Calculated properties

formula, system, functional, remark, Bader charge of Ba [e], net spin moment [μB]
an extra Ba atom in porous organosilicate glass (SiCOH) with two methyl groups to three Si, "charge +1, mean over cells' lowest sites", DFT (r2SCAN), the glass is a bond-switching model, 1.09, 1